DFT results

DFT (r2SCAN) predicts that an Au-on-Ba substitution in cubic BaSnO₃ in Pm-3m (doped with 25% gold) (remark: doubtful: the result may have an error that comes from the set-up or the analysis) has a mean distance between the dopant and its 12 nearest neighbours of 2.900 Å.
DFT-PBE gives a Sr-on-Cs substitution in vacancy-ordered double perovskite Cs₂SnCl₆ in Fm-3m (1 out of 8) a mean distance between the dopant and its 12 nearest neighbours of 3.550 Å and a per-atom volume change ΔV/V0 of -1.075 %.
DFT (r2SCAN) gives Pb substituting for Mg in MgGa3 in P63/mmc (1 in 6) (remark: doubtful) a mean distance between the dopant and its 12 nearest neighbours of 3.203 Å and a per-atom volume change ΔV/V0 of 5.399 %.
DFT (r2SCAN) predicts that a F-on-O substitution (site 6 of 6) in La₃YO₆ in Pm (doped with 8.33% fluorine) (remark: doubtful: the result may have an error that comes from the set-up or the analysis) has a mean distance between the dopant and its 12 nearest neighbours of 2.873 Å.
DFT-PBE gives a Sn-on-Cu substitution in L12 AlCu₃ in Pm-3m (1 out of 24) a mean distance between the dopant and its 12 nearest neighbours of 2.735 Å and a per-atom volume change ΔV/V0 of 3.000 %.
DFT-PBE gives Mg substituting for Cu in Cu in Fm-3m (1 in 27) a mean distance between the dopant and its 12 nearest neighbours of 2.620 Å.